Calculated properties

Formula; System; Functional; Remark; Result
gaseous C6HF5⁻; doublet, anion of: pentafluorobenzene; ωB97X-D3(BJ); -; "highest Hirshfeld spin population on one F atom 0.10; lowest Hirshfeld spin population on one C atom that bears no H 0.03; highest Hirshfeld spin population on one C atom that bears no H 0.37; Hirshfeld spin population on the CH group 0.17"
gaseous TiF4(CO)⁻; doublet, anion of: carbonyltetrafluorotitanium; ωB97X-D3(BJ); -; "highest Hirshfeld spin population on one F atom 0.03; Hirshfeld spin population on the carbonyl ligand 0.01"
gaseous CHF2CF2CHF2⁺; doublet, cation of: 1,1,2,2,3,3-hexafluoropropane; ωB97X-D3(BJ); -; "highest Hirshfeld spin population on one F atom 0.10; lowest Hirshfeld spin population on one CH group 0.08; highest Hirshfeld spin population on one CH group 0.28; Hirshfeld spin population on the C atom that bears no H 0.25"
gaseous MoF4Cl2⁻; doublet, anion of: dichlorotetrafluoromolybdenum; ωB97X-D3(BJ); -; "highest Hirshfeld spin population on one F atom 0.07; Hirshfeld spin population on each Cl atom 0.04"
gaseous SF4Cl; name: chlorotetrafluorosulfur; ωB97X-D3(BJ); -; "highest Hirshfeld spin population on one F atom 0.10; Hirshfeld spin population on the Cl atom 0.34"
gaseous SnF4(NH3)⁻; doublet, anion of: amminetetrafluorotin; ωB97X-D3(BJ); -; "highest Hirshfeld spin population on one F atom 0.12; Hirshfeld spin population on the ammine ligand 0.07"
gaseous C6HF5⁺; doublet, cation of: pentafluorobenzene; ωB97X-D3(BJ); -; "highest Hirshfeld spin population on one F atom 0.07; lowest Hirshfeld spin population on one C atom that bears no H -0.03; highest Hirshfeld spin population on one C atom that bears no H 0.21; Hirshfeld spin population on the CH group -0.03"
gaseous SiF3(OH)⁻; doublet, anion of: trifluoro(hydroxy)silane; ωB97X-D3(BJ); the ion is at best metastable; "highest Hirshfeld spin population on one F atom 0.11; Hirshfeld spin population on the hydroxo ligand 0.04"